CY4 (P-3m1, #164) / r2SCAN meta-GGA (remark: elastically unstable) / calculated density 4.40 g/cm^3
CsCl-type CdLu / r2SCAN meta-GGA / PDOS(E_F) of lutetium 5d orbitals per eV per atom of Lu 0.95 / PDOS(E_F) of lutetium 4f orbitals per eV per atom of Lu 0.001 / PDOS(E_F) of cadmium 4d orbitals per eV per atom of Cd 0.019
Al3O2Sc9 (P-3m1, #164) / r2SCAN meta-GGA / resistivity–mean free path product along the worst axis 32.3 ×10⁻¹⁶ Ω m² / transport spin polarization 8 %
LiO6Sr3Ta (R-3c, #167) / r2SCAN meta-GGA / modulus of elasticity in shear 53.1 GPa / Young's modulus of elasticity 136 GPa / Poisson's ratio 0.28 / calculated density 5.85 g/cm^3 / bulk modulus (K) 102 GPa / elastic anisotropy index Aᵁ 0.24
CsCl-type AuTm (Pm-3m, #221) / r2SCAN meta-GGA / mean Bader charge on thulium atoms 1.66 e / mean Bader charge on gold atoms -1.66 e
F6NaOsRb (P312, #149) / HSE06 hybrid DFT / computed direct gap E_g^dir 2.34 eV
La3O8PuRb4 (R-3m, #166) / r²SCAN+U / energy above the convex hull 0.0 meV per atom / calculated density 6.03 g/cm^3
GaGe3Te4Y8 (R-3m, #166) / r²SCAN+rVV10 / cell volume per atom 27.4 Å3/atom
BiCrPd6 (P4/mmm, #123) / r2SCAN meta-GGA / magnetic moment per atom 0.00 Bohr magnetons per atom
CoFe5Ge6 (P2/m, #10) / r2SCAN meta-GGA / 3d-projected electron count per Fe site in the occupied bands 6.9 / Fe 3d-band center vs. E_F (occupied states) -2.92 eV / 3d-projected electron count per Co site in the occupied bands 8.0 / Co 3d-band center vs. E_F (occupied states) -2.33 eV / 4s-projected electron count per Ge site in the occupied bands 1.5 / Ge 4s-band center vs. E_F (occupied states) -9.39 eV
Pd5InAl4 (P4/mmm) / r2SCAN meta-GGA / C11 204 GPa / C12 140 GPa / C13 135 GPa / C33 202 GPa / C44 72.7 GPa / C66 78.1 GPa
C20H17F5N2O2 (P1, #1) / r²SCAN+rVV10 / pressure coefficient of the band gap dE_g/dP -31.9 meV/GPa / computed volumetric deformation potential of the energy gap 0.34 eV / computed dE_g^dir/d ln V 0.38 eV / bulk modulus (K) 10.7 GPa